DFT results

[r2SCAN+rVV10] Ba2GaGe (Amm2): mass per unit volume = 5.16 g cm⁻³, E_hull (compound itself excluded from the hull) = 36 meV/atom, cohesive energy (E_coh) = 3.51 eV per atom, electronic DOS g(E_F) = 0.40 per eV per atom
[DFT-LDA] monoclinic hafnia: mass per unit volume = 10.48 g cm⁻³, E_hull (compound itself excluded from the hull) = -395 meV/atom [experimental value: density = 10.108 g/cm³ (monoclinic, baddeleyite type, 298 K, X-ray density)]
[r2SCAN meta-GGA] SrNi5As3 (Cmcm): mass per unit volume = 7.51 g cm⁻³, E_hull (compound itself excluded from the hull) = -63 meV/atom, cohesive energy (E_coh) = 4.28 eV per atom, electronic DOS g(E_F) = 0.51 per eV per atom
[r2SCAN meta-GGA] ScTiAs (P4/nmm): mass per unit volume = 5.20 g cm⁻³, E_hull (compound itself excluded from the hull) = -57 meV/atom, cohesive energy (E_coh) = 4.98 eV per atom, electronic DOS g(E_F) = 0.78 per eV per atom
[r2SCAN meta-GGA] rubidium chromate (Pnma): mass per unit volume = 3.68 g cm⁻³, E_hull (compound itself excluded from the hull) = -193 meV/atom, cohesive energy (E_coh) = 4.48 eV per atom [experimental value: density = 3.518 g/cm³ (298 K)]
[r2SCAN meta-GGA] LaRh2Sb2 (P4/nmm): mass per unit volume = 8.96 g cm⁻³, E_hull (compound itself excluded from the hull) = -22 meV/atom, cohesive energy (E_coh) = 4.93 eV per atom, electronic DOS g(E_F) = 0.58 per eV per atom
[r2SCAN meta-GGA] magnesium metasilicate (C2/c): mass per unit volume = 2.89 g cm⁻³, E_hull (compound itself excluded from the hull) = 143 meV/atom, cohesive energy (E_coh) = 5.91 eV per atom [experimental value: MgSiO3 (phase not stated): density = 3.192 g/cm³ (298 K)]
[r2SCAN meta-GGA] Hf2Sb3Te (Cm): mass per unit volume = 9.44 g cm⁻³, E_hull (compound itself excluded from the hull) = 27 meV/atom, cohesive energy (E_coh) = 4.35 eV per atom, electronic DOS g(E_F) = 0.40 per eV per atom
[DFT (PBEsol)] Ti3CSe (Cmcm): mass per unit volume = 5.81 g cm⁻³, E_hull (compound itself excluded from the hull) = -34 meV/atom, electronic DOS g(E_F) = 0.51 per eV per atom
[r2SCAN+rVV10] CeNi2Ga (Pmma): mass per unit volume = 8.29 g cm⁻³, E_hull (compound itself excluded from the hull) = 24 meV/atom, cohesive energy (E_coh) = 4.79 eV per atom, electronic DOS g(E_F) = 0.84 per eV per atom
[r2SCAN+rVV10] Ag2HgSnSeS3 (Cm): mass per unit volume = 5.90 g cm⁻³, E_hull (compound itself excluded from the hull) = 31 meV/atom, cohesive energy (E_coh) = 3.09 eV per atom
[r2SCAN+rVV10] MgHg2Cd2Se5 (I-4m2): mass per unit volume = 6.17 g cm⁻³, E_hull (compound itself excluded from the hull) = 19 meV/atom, cohesive energy (E_coh) = 2.61 eV per atom
[r2SCAN meta-GGA] 6H-perovskite LiBa3Ir2O9, non-spin-polarized: mass per unit volume = 7.66 g cm⁻³, cohesive energy (E_coh) = 5.14 eV per atom, electronic DOS g(E_F) = 0.661 per eV per atom
[r2SCAN+rVV10] Zr2CuSi2 (C2/m): mass per unit volume = 6.18 g cm⁻³, E_hull (compound itself excluded from the hull) = 7 meV/atom, cohesive energy (E_coh) = 5.98 eV per atom, electronic DOS g(E_F) = 0.42 per eV per atom
[r2SCAN meta-GGA] ZrIrSi (Pnma): mass per unit volume = 10.75 g cm⁻³, E_hull (compound itself excluded from the hull) = -117 meV/atom, cohesive energy (E_coh) = 7.03 eV per atom, electronic DOS g(E_F) = 0.57 per eV per atom
[r2SCAN meta-GGA] Nb3AlB8 (P6/mmm): mass per unit volume = 5.97 g cm⁻³, E_hull (compound itself excluded from the hull) = 43 meV/atom, cohesive energy (E_coh) = 6.61 eV per atom, electronic DOS g(E_F) = 0.27 per eV per atom